When the YScO3(100)/Cu3VS4(110) interface is calculated with r2SCAN+rVV10, the work of separation is 1.17 J m-2, the closest atomic contact across the interface is 1.86 angstrom and the interface dipole potential step ΔV is 0.274 eV.

We ran r2SCAN+rVV10 with HSE06 band edges on a Ta(100) contact to GeSe(100) (remark: this method failed a lab check: a barrier's change between two metals on one substrate) and found that its φBn is 0.0508 eV and its φBp is 1.28 eV.

When Ba2HfO4 (#139) is calculated with r2SCAN, the calculated density is 7.34 g/cm³, the decomposition energy (negative if stable) is -10 meV/atom and the atomisation energy per atom is 6.54 eV atom⁻¹.

When a ScOBr/MgPSe3 heterobilayer is calculated with HSE06 with r2SCAN's spin-orbit shift, the calculated energy gap of the bottom layer is 3.04 eV and the calculated energy gap of the top layer is 4.83 eV.

We ran r2SCAN+rVV10 with HSE06 band edges on a Hf3AlN(001) contact to K2Se(110) (remark: this method failed a lab check: a barrier's change between two metals on one substrate) and found that its φBn is 0.273 eV and its φBp is 2.69 eV.

We ran r2SCAN+rVV10 on the GaPO4(0001)/hexagonal BN(0001) interface and found that its work of separation is 0.406 J m-2, its closest atomic contact across the interface is 1.74 angstrom and its interface dipole potential step ΔV is 2.22 eV.

We ran r2SCAN+rVV10 on Fm-3m NbN(100) on P63/mmc CuScO2(10-10) (remark: this method failed a lab check: work of separation) and found that its work of separation is 1.66 J m-2.

We ran HSE06+SOC on the AlP0.6875As0.3125/AlP heterojunction, pseudomorphic on AlP(001) and found that its CBO (second layer − the first layer) is -0.0217 eV, its VBO (first layer − the second layer) is 0.281 eV, its calculated energy gap of the first layer is 1.99 eV and its calculated energy gap of the second layer is 2.25 eV.

We ran r2SCAN on amorphous ScTaO4 on 4H-SiC (remark: a learned potential made the glass) and found that its insulator density is 5.61 g/cm³ and its ε∞ of the gate dielectric is 3.88.

We ran dielectric-dependent PBE0 on GaN covered by AlScO3 (remark: a learned potential made the glass) and found that its calculated insulator band gap is 6.53 eV.

We ran r2SCAN+rVV10 with HSE06 band edges on a Mg(0001) contact to Bi2TeO5(100) (remark: this method failed a lab check: a barrier's change between two metals on one substrate) and found that its φBn is 0.140 eV and its φBp is 2.95 eV.

When the Pr(0001)/trigonal La2O3(0001) interface is calculated with r2SCAN+rVV10, the closest atomic contact across the interface is 2.37 angstrom and the interface dipole potential step ΔV is 1.31 eV.

When P-4m2 Si3Ge(110) [diamond structure (100)] on R-3c LaAlO3(01-12), fit 3 is calculated with r2SCAN+rVV10, the closest atomic contact across the interface is 1.65 angstrom.

When the ZrRh3(100)/SnSe2(0001) interface is calculated with r2SCAN+rVV10, the closest atomic contact across the interface is 2.32 angstrom and the interface dipole potential step ΔV is -0.609 eV.

We ran r2SCAN+rVV10 with HSE06 band edges on InGaSb2(100) [zincblende (110)] grown on CuGaS2(110) and found that its VBO (film − the substrate) is 1.05 eV and its CBO (film − the substrate) is -1.02 eV.

We ran HSE06+SOC on the In0.125Ga0.875As0.25Sb0.75/Ga0.9375In0.0625Sb heterojunction, pseudomorphic on Al0.8125Ga0.1875Sb(001) and found that its CBO (second layer − the first layer) is 0.264 eV, its VBO (first layer − the second layer) is -0.0350 eV, its calculated energy gap of the first layer is 0.213 eV and its calculated energy gap of the second layer is 0.442 eV.

We ran r2SCAN+rVV10 with HSE06 band edges on a VRh3(110) contact to CdTe(110) (remark: this method failed a lab check: a barrier's change between two metals on one substrate) and found that its φBn is 0.336 eV and its φBp is 0.955 eV.

When the Ag(001)/YF3(111) interface is calculated with r2SCAN+rVV10 with HSE06 band edges, the φBn is 3.95 eV.

We ran r2SCAN+rVV10 on P-4m2 Si3Ge(110) [diamond structure (100)] on P63/mmc MoSe2(0001) and found that its work of separation is 0.356 J m-2, its closest atomic contact across the interface is 2.50 angstrom and its interface dipole potential step ΔV is 0.393 eV.

We ran r2SCAN+rVV10 on C2/m TiO(001) on Pnna BiTaO4(010) (remark: this method failed a lab check: work of separation) and found that its work of separation is 1.91 J m-2.

When the Ga0.8125Al0.1875N/Al0.75In0.25N heterojunction, pseudomorphic on Ga0.8125Al0.1875N(0001) is calculated with HSE06+SOC, the calculated energy gap of the first layer is 3.60 eV and the calculated energy gap of the second layer is 3.57 eV.

We ran r2SCAN+rVV10 with HSE06 band edges on CaMg2N2(0001) grown on CaSnF6(01-12) and found that its VBO (film − the substrate) is 6.03 eV and its CBO (film − the substrate) is 1.36 eV.

When Pbam Ru5Si3(010) on P4/nmm ZrSiS(001) is calculated with r2SCAN+rVV10, the work of separation is 1.37 J m-2, the closest atomic contact across the interface is 2.29 angstrom and the work function difference (film minus the substrate) is -0.0921 eV.

When the Cu(111)/Mg3Sb2(0001) interface is calculated with r2SCAN+rVV10 (remark: this method failed a lab check: work of separation), the work of separation is 1.54 J m-2.

We ran r2SCAN+rVV10 on the Zr(0001)/Ni(111) interface and found that its work of separation is 4.83 J m-2, its closest atomic contact across the interface is 2.42 angstrom and its work function difference (film minus the substrate) is -0.596 eV.

When ZnV2O6(001) grown on Si(111), coincidence cell 3 is calculated with r2SCAN+rVV10 with HSE06 band edges, the VBO (film − the substrate) is -2.25 eV and the CBO (film − the substrate) is 0.222 eV.

When I-42d CuAlSe2(110) on Ia-3 Gd2O3(110) is calculated with r2SCAN+rVV10, the work of separation is 1.63 J m-2, the closest atomic contact across the interface is 1.76 angstrom and the interface dipole potential step ΔV is 3.32 eV.

When the TiGe2(111)/Cu(100) interface, coincidence cell 4 is calculated with r2SCAN+rVV10, the work of separation is 2.67 J m-2, the closest atomic contact across the interface is 2.29 angstrom and the work function difference (film minus the substrate) is -0.169 eV.

We ran r2SCAN+rVV10 with HSE06 band edges on MgTe(10-10) grown on In4Te3(100) and found that its VBO (film − the substrate) is -1.33 eV and its CBO (film − the substrate) is 1.31 eV.

When the Cu(100)/Ca3PN(100) interface, coincidence cell 3 is calculated with r2SCAN+rVV10 (remark: this method failed a lab check: work of separation), the work of separation is 1.47 J m-2.

We ran r2SCAN+rVV10 on the RbNdO2(10-14)/TiO2(110) (P4_2/mnm) interface and found that its work of separation is 1.21 J m-2, its closest atomic contact across the interface is 1.75 angstrom and its interface dipole potential step ΔV is -2.92 eV.

We ran r2SCAN on LaVN3 (P1) and found that its calculated density is 5.98 g/cm³, its decomposition energy (negative if stable) is 52 meV/atom and its atomisation energy per atom is 5.85 eV atom⁻¹.